[PBEsol] B1 lithium fluoride, neutral vacant lithium site, 32-atom cell: cell spin magnetic moment = 1 μ_B, highest spin magnetic moment among all atomic sites = 0.083 μ_B
[HSE06] rock salt neptunium monotelluride, zirconium substitutional on neptunium, 1 in 16: cell spin magnetic moment = 64.76 μ_B, highest spin magnetic moment among all atomic sites = 3.867 μ_B
[r2SCAN] delafossite CuGaO2 (space group R-3m), Hg substituting for Ga, 25% Hg (remark: doubtful: the moment doesn't fit the electron count, so bands are partly filled on this k-mesh): cell spin magnetic moment = 0.776 μ_B, highest spin magnetic moment among all atomic sites = 0.123 μ_B
[PBEsol+SOC] pyrite-type PbO2 (space group Pa-3), Mg substituting for Pb, 25% Mg: cell spin magnetic moment = 2 μ_B, highest spin magnetic moment among all atomic sites = 0.281 μ_B, maximum absolute m_orb over all atomic sites = 0.002 μ_B
[vdW-DF-cx] VMo2CrO6 (space group R3), tungsten substitutional on chromium, 1 in 4 (remark: doubtful): cell spin magnetic moment = 0.002 μ_B, highest spin magnetic moment among all atomic sites = 0.001 μ_B
[PBEsol] tin(IV) sulfide (space group R-3m), lutetium substitutional on tin (site 1 of 2), 1 in 12 (remark: doubtful): cell spin magnetic moment = 0.000 μ_B, highest spin magnetic moment among all atomic sites = 0.000 μ_B
[TM] Al2Ti2GeO9 (space group C2/m), fluorine substitutional on oxygen (site 1 of 7), 1 in 18: cell spin magnetic moment = 1 μ_B, highest spin magnetic moment among all atomic sites = 0.387 μ_B
[r2SCAN] Mg2V2O7 (space group P-1), As substituting for O (site 2 of 7), 7.14% As: cell spin magnetic moment = 1.001 μ_B, highest spin magnetic moment among all atomic sites = 0.892 μ_B
[r2SCAN] pyrochlore gadolinium stannate, hafnium substitutional on gadolinium, 1 in 8 (remark: doubtful): cell spin magnetic moment = 48.78 μ_B, highest spin magnetic moment among all atomic sites = 6.913 μ_B
[r2SCAN] WPt9Cu2 (space group P4/mmm), nickel substitutional on copper, 1 in 8 (remark: doubtful: two programs disagree under PBEsol): cell spin magnetic moment = 1.914 μ_B, highest spin magnetic moment among all atomic sites = 1.207 μ_B
[r2SCAN+rVV10] Cs2KMoF6 (space group Fm-3m), neutral cesium interstitial, 30-atom cell: cell spin magnetic moment = 8 μ_B, highest spin magnetic moment among all atomic sites = 1.940 μ_B
[PBEsol] spinel zinc gallate (space group Fd-3m), titanium substitutional on zinc, 1 in 4 (remark: doubtful: the moment doesn't fit the electron count, so bands are partly filled on this k-mesh): cell spin magnetic moment = 1.22 μ_B, highest spin magnetic moment among all atomic sites = 0.885 μ_B
[r2SCAN] RbGaCr2O8 (space group C2/m), V substituting for Cr, 1 in 6: cell spin magnetic moment = 1 μ_B, highest spin magnetic moment among all atomic sites = 0.302 μ_B
[N12] rhombohedral BiAlO3 (space group R3c), vanadium substitutional on aluminum, 25% V: cell spin magnetic moment = 1.998 μ_B, highest spin magnetic moment among all atomic sites = 1.771 μ_B
[HSE06] Sc3In2Ga2N7 (space group R3m), silicon substitutional on nitrogen (site 3 of 7), 4.76% Si: cell spin magnetic moment = 1 μ_B, highest spin magnetic moment among all atomic sites = 0.242 μ_B
[PBEsol] Li2HfTeO6 (space group R3), neutral vacant hafnium site, 70-atom cell: cell spin magnetic moment = 4 μ_B, highest spin magnetic moment among all atomic sites = 0.493 μ_B
[vdW-DF2] Cu2HgGeS2Se2 (space group C2), chlorine substitutional on selenium, 1 in 8 (remark: doubtful: the moment doesn't fit the electron count, so bands are partly filled on this k-mesh): cell spin magnetic moment = 0.563 μ_B, highest spin magnetic moment among all atomic sites = 0.088 μ_B
[HSE06] TiCu3O4 (space group Cm), nickel substitutional on copper (3-fold site), 1 in 9: cell spin magnetic moment = 2 μ_B, highest spin magnetic moment among all atomic sites = 1.943 μ_B
[SCAN+rVV10] Y2NCl3 (space group Pbcn), neutral Cl vacancy (3-fold site), 24-atom cell: cell spin magnetic moment = 1.004 μ_B, highest spin magnetic moment among all atomic sites = 0.170 μ_B
[r2SCAN] ordered In0.5Ga0.5P0.25As0.75 (space group Pm), neutral vacant indium site (next to 3 As and 1 P), 32-atom cell (remark: doubtful): cell spin magnetic moment = 0.111 μ_B, highest spin magnetic moment among all atomic sites = 0.070 μ_B
[PBEsol+SOC] GaAl6BN8 (space group F-43m), neutral boron-on-nitrogen antisite (next to 1 B), 32-atom cell: cell spin magnetic moment = 1.999 μ_B, highest spin magnetic moment among all atomic sites = 0.571 μ_B, maximum absolute m_orb over all atomic sites = 0.000 μ_B
[PBEsol] K6Fe2O5 (space group Cm), neutral vacant potassium site (4-fold site), 26-atom cell: cell spin magnetic moment = 1 μ_B, highest spin magnetic moment among all atomic sites = 3.020 μ_B
[r2SCAN-L] Cs2OsCl5Br (space group I4mm), iodine substitutional on bromine, 1 in 4: cell spin magnetic moment = 8.001 μ_B, highest spin magnetic moment among all atomic sites = 1.477 μ_B
[r2SCAN] ordered Cd0.4Zn0.6S0.4Se0.6 (space group Cm), neutral vacant zinc site (next to 3 S and 1 Se), 30-atom cell (remark: doubtful: the moment doesn't fit the electron count, so bands are partly filled on this k-mesh): cell spin magnetic moment = 1.068 μ_B, highest spin magnetic moment among all atomic sites = 0.183 μ_B
[TASK] Na2LiScCl6 (space group R3), strontium substitutional on sodium (site 2 of 2), 1 in 6: cell spin magnetic moment = 1 μ_B, highest spin magnetic moment among all atomic sites = 0.460 μ_B
[PBEsol] PZO (space group Imma), neutral oxygen interstitial, 30-atom cell: cell spin magnetic moment = 2 μ_B, highest spin magnetic moment among all atomic sites = 0.930 μ_B
[r2SCAN+rVV10] Cr9Li2Si16 (space group P1), close pair: cell spin magnetic moment = 6 μ_B, highest spin magnetic moment among all atomic sites = 1.345 μ_B
[LC-ωPBE] zinc metasilicate ilmenite, rhodium substitutional on silicon, 1 in 8: cell spin magnetic moment = 1 μ_B, highest spin magnetic moment among all atomic sites = 0.543 μ_B
[PBEsol+SOC] TaVFe4 (space group F-43m), neutral vacant tantalum site, 24-atom cell (remark: doubtful: the result may owe much to the strain of another method's geometry): cell spin magnetic moment = 20.89 μ_B, highest spin magnetic moment among all atomic sites = 1.776 μ_B
[r2SCAN] LaFeAl2O6 (space group R3), neutral vacant aluminum site (site 2 of 2), 40-atom cell (remark: not the ground state): cell spin magnetic moment = 17 μ_B, highest spin magnetic moment among all atomic sites = 4.016 μ_B
[r2SCAN] InAl4P2As3 (space group I-4m2), Cd substituting for In, 1 in 5 (remark: doubtful: the moment doesn't fit the electron count, so bands are partly filled on this k-mesh): cell spin magnetic moment = 0.628 μ_B, highest spin magnetic moment among all atomic sites = 0.045 μ_B
[r2SCAN] Ba6Ni5O15 (space group R32), platinum substitutional on nickel (site 2 of 3), 1 in 5: cell spin magnetic moment = 2.001 μ_B, highest spin magnetic moment among all atomic sites = 1.611 μ_B